Simulation summary

r2SCAN on r2SCAN+rVV10 geometries predicts that a free-standing (100) film of 6 cation layers cut from antipolar orthorhombic (Pbca) Hf0.5Zr0.5O2 (indexed on a 10.0 × 5.2 × 5.1 Å cell, Hf and Zr in alternate planes, with 2 HF taken up on each face per 27 Å² cell) (remark: not checked against measurements) has a surface energy (mean of both faces, relative to the crystal and free HF at 0 K) of -0.9 J/m^2, a total energy referenced to the bulk monoclinic (P21/c) crystal and isolated HF molecules at T = 0 K of -212.9 meV per cation and a ΔE_bulk of the parent phase relative to the m-phase (P21/c) of 40.9 meV per cation.